Simulation summary

pristine Mo(110), surface Mo atom (bonded to 10 Mo, and to Cl and Si of the adsorbate; 0.1 Å above the adsorbate-free surface's top heavy atom) beside intact adsorbed SiH2Cl2, adsorbed at a surface density of 0.89 × 10¹⁴ per cm²
functional: r²SCAN ΔSCF on r²SCAN+rVV10 geometries
remark: its lab check passed, but had no case like this; at best metastable, as a reacted form is lower
core-level Mo 3d5/2 binding energy (from the Fermi level, calibrated to one measured line): 227.80 eV
core-level Mo 3d5/2 binding-energy shift (relative to the substrate's own line): -0.10 eV
initial-state part of the Mo 3d5/2 shift (relative to the substrate's own line): 0.05 eV
final-state (screening) part of the Mo 3d5/2 shift (relative to the substrate's own line): -0.15 eV

pristine W(110), Mo atom (in MoO2; bonded to 2 O, and to 3 W of the surface) of the adsorbed product of the step MoO2Cl* → MoO2* + Cl* (earlier: MoO2Cl2 dissociates at its bond to Cl), adsorbed at a surface density of 0.88 × 10¹⁴ per cm²
functional: PBEsol ΔSCF on r²SCAN+rVV10 geometries
remark: its lab check passed, but had no case like this; its calibration, in a metal, may not carry over; the product may have lower forms; less sure for a transition metal in a compound
core-level Mo 3d5/2 binding energy (from the Fermi level, calibrated to one measured line): 227.34 eV

gaseous dichlorodioxomolybdenum (MoO2Cl2), Mo atom (bonded to 2 O and 2 Cl), one molecule in free space
functional: PBEsol ΔSCF on r²SCAN+rVV10 geometries
remark: its lab check passed, but lacked some of these elements; its calibration, in a metal, may not carry over; functionals disagree widely; less sure for a transition metal in a compound
core-level Mo 3d5/2 binding energy (from the vacuum level, calibrated to one measured line): 239.14 eV